DFT results

RPBE predicts that hcp Y (P63/mmc) has an average DOS within approximately ±0.2 eV of the Fermi level of 2.006 states/eV per atom, an average v_F of 2.687 10⁵ m/s, a free-carrier plasma energy averaged over all directions of 3.799 eV, an in-plane Drude plasma frequency of 3.170 eV, a ħω_p,c of 4.817 eV and an orientation-averaged ρλ product of 10.78 10⁻¹⁶ Ω m².
vdW-DF predicts that ZnLa (Pm-3m, cubic) has an average DOS within approximately ±0.2 eV of the Fermi level of 1.091 states/eV per atom and an average v_F of 3.798 10⁵ m/s.
r²SCAN gives Al2Ru3Cu (P-3m1, trigonal) (on the lattice of NbRu3Al2) an average DOS within approximately ±0.2 eV of the Fermi level of 1.143 states/eV per atom, a free-carrier plasma energy averaged over all directions of 4.393 eV, an in-plane Drude plasma frequency of 4.651 eV, a ħω_p,c of 3.826 eV, an orientation-averaged ρλ product of 8.287 10⁻¹⁶ Ω m² and a ρλ figure of merit for basal-plane transport of 7.584 10⁻¹⁶ Ω m².
LDA gives PtNi2Ti (Fm-3m, cubic) an average DOS within approximately ±0.2 eV of the Fermi level of 0.705 states/eV per atom and an average v_F of 2.709 10⁵ m/s.
r²SCAN gives silver subfluoride (Ag2F) an average DOS within approximately ±0.2 eV of the Fermi level of 0.113 states/eV per atom, a free-carrier plasma energy averaged over all directions of 4.772 eV, an in-plane Drude plasma frequency of 5.619 eV, a ħω_p,c of 2.272 eV, an orientation-averaged ρλ product of 23.55 10⁻¹⁶ Ω m² and a ρλ figure of merit for basal-plane transport of 17.02 10⁻¹⁶ Ω m².
SCC-DFTB (tight binding) gives silver (Fm-3m, cubic) (+0.75% biaxial strain in the (001) plane) an average DOS within approximately ±0.2 eV of the Fermi level of 0.338 states/eV per atom and an average v_F of 11.66 10⁵ m/s.
BLYP gives D022 Pd3Nb (+3.6% shear strain between [001] and [110]) an average DOS within approximately ±0.2 eV of the Fermi level of 0.499 states/eV per atom and an average v_F of 4.546 10⁵ m/s.
r²SCAN predicts that D022 TaNi3 (I4/mmm) has an average DOS within approximately ±0.2 eV of the Fermi level of 0.364 states/eV per atom and an average v_F of 4.506 10⁵ m/s.
r²SCAN predicts that diyttrium carbide (R-3m, rhombohedral) has an average DOS within approximately ±0.2 eV of the Fermi level of 0.772 states/eV per atom, an average v_F of 2.292 10⁵ m/s, a free-carrier plasma energy averaged over all directions of 2.311 eV, an in-plane Drude plasma frequency of 2.646 eV, a ħω_p,c of 1.421 eV and an orientation-averaged ρλ product of 21.18 10⁻¹⁶ Ω m².
PBEsol gives AgCo2Ta (P4/mmm, tetragonal) (remark: doubtful) an average DOS within approximately ±0.2 eV of the Fermi level of 0.155 states/eV per atom.
LDA (VWN)+SOC predicts that fluorite-type lutetium dihydride (+1.5% biaxial strain in the (001) plane) has an average DOS within approximately ±0.2 eV of the Fermi level of 0.201 states/eV per atom and an average v_F of 6.942 10⁵ m/s.
PBEsol predicts that potassium (Im-3m, cubic) has an average DOS within approximately ±0.2 eV of the Fermi level of 0.735 states/eV per atom, an average v_F of 8.368 10⁵ m/s, a free-carrier plasma energy averaged over all directions of 4.232 eV and an orientation-averaged ρλ product of 21.74 10⁻¹⁶ Ω m². In the lab, K (Im-3m) shows a plasma energy of 3.84 eV (300 K, extrapolated from infrared, Drude fit from infrared).